Simulation summary

Crystal  Space group  System  Method  Remark  Result
BaMoN2  P4/nmm  on the lattice of BaSnN2  vdW-DF-cx  -  density of states within about 0.2 eV of the Fermi level 0.998 states/eV per atom
Sc2SnSe  R-3m  -  GGA-PBEsol  -  lowest optical phonon at the zone centre (negative if imaginary) 105.2 cm⁻¹
Ga4P3Bi  P-43m  -  r2SCAN meta-GGA  -  volume 22.8 Å³/atom
Cd3Zn3SeTe5  P3m1  under an applied pressure of 0.5 GPa  GGA-PBEsol  -  theoretical smallest direct gap 0.265 eV
Zr3N2O3  Cmcm  -  r2SCAN meta-GGA  -  volume 14.3 Å³/atom
KRbMg3GeP4  P2  ε_[001] = +1.2%, uniaxial  GGA-PBEsol  -  energy relative to the unstrained cell 0.292 meV/atom; uniaxial stress, positive in tension 0.310 GPa
HfIn2Zn  I-4m2  -  r2SCAN meta-GGA  without LO-TO splitting  highest zone-center phonon 175 cm-1
TaFeNi2  I4/mmm  -  GGA-PBEsol  -  magnetic moment 0.43 μB/atom